Computed values

Compound & Symmetry & Method & Result & experimental value \\
\hline
Fe$_{5}$N & C222$_{1}$, #20 & DFT (r2SCAN) & density 7.38 g/cm³; formation energy ΔE$_{cp}$ relative to the most competing phases 71 meV/atom; atomization energy per atom 4.69 eV per atom; N(E$_{F}$) 0.50 per eV per atom & - \\
Ta$_{7}$BiP & Pmmm, #47 & r2SCAN+rVV10 & density 15.77 g/cm³; formation energy ΔE$_{cp}$ relative to the most competing phases 286 meV/atom; atomization energy per atom 7.18 eV per atom; N(E$_{F}$) 0.42 per eV per atom & - \\
Sr$_{5}$GeAs$_{2}$ & Pnma, #62 & DFT (r2SCAN) & density 3.99 g/cm³; formation energy ΔE$_{cp}$ relative to the most competing phases 13 meV/atom; atomization energy per atom 3.40 eV per atom & - \\
SrMn2PtTe6 & C2/m & DFT (r2SCAN) & density 6.38 g/cm³; formation energy ΔE$_{cp}$ relative to the most competing phases 211 meV/atom; atomization energy per atom 3.32 eV per atom; N(E$_{F}$) 0.38 per eV per atom & - \\
Li$_{5}$MgSbTe$_{2}$ & P3m1, #156 & r2SCAN+rVV10 & density 3.45 g/cm³; formation energy ΔE$_{cp}$ relative to the most competing phases 13 meV/atom; atomization energy per atom 2.97 eV per atom & - \\
AgInI$_{2}$ & I4/mcm, #140 & DFT (r2SCAN) & density 5.83 g/cm³; formation energy ΔE$_{cp}$ relative to the most competing phases 56 meV/atom; atomization energy per atom 2.36 eV per atom & - \\
Sc2Se3 & C2/m & r2SCAN+rVV10 & density 4.57 g/cm³; atomization energy per atom 5.28 eV per atom & Sc2Se3 (Fddd): cohesive energy 4.91 eV per atom (heats of formation); Sc2Se3 (Sc2S3 type, orthorhombic, Fddd): density 4.55 g/cm³ (298 K) \\
CaFeCoAl$_{2}$ & I$\bar{4}$m2, #119 & DFT (r2SCAN) & density 4.02 g/cm³; formation energy ΔE$_{cp}$ relative to the most competing phases 340 meV/atom; atomization energy per atom 3.74 eV per atom; N(E$_{F}$) 0.52 per eV per atom & - \\
Pt$_{2}$InSb & Pmn2$_{1}$, #31 & r2SCAN+rVV10 & density 13.46 g/cm³; formation energy ΔE$_{cp}$ relative to the most competing phases 70 meV/atom; atomization energy per atom 4.91 eV per atom; N(E$_{F}$) 0.25 per eV per atom & - \\
CuAsF5 & P-1 & r2SCAN+rVV10 & density 3.85 g/cm³; formation energy ΔE$_{cp}$ relative to the most competing phases 61 meV/atom; atomization energy per atom 3.71 eV per atom & - \\
Zr$_{7}$C$_{2}$ & P6$_{3}$/mmc, #194 & DFT (r2SCAN) & density 6.23 g/cm³; formation energy ΔE$_{cp}$ relative to the most competing phases 118 meV/atom; atomization energy per atom 6.49 eV per atom; N(E$_{F}$) 0.72 per eV per atom & - \\
NiTiTe4 & P-3m1 & r2SCAN+rVV10 & density 6.82 g/cm³; formation energy ΔE$_{cp}$ relative to the most competing phases 3 meV/atom; atomization energy per atom 3.84 eV per atom; N(E$_{F}$) 0.49 per eV per atom & - \\